DD-RSH-CAM run on Sb₂Te₂S (R-3m), H at an interstitial site finished: ε(+/0) − Ev = 0.31 eV, Ec − ε(+/0) = 0.00 eV
HSE06 run on BaThBr₆ (Pmma), H at an interstitial site finished: ε(+/-) − Ev = 2.29 eV, Ec − ε(+/-) = 1.71 eV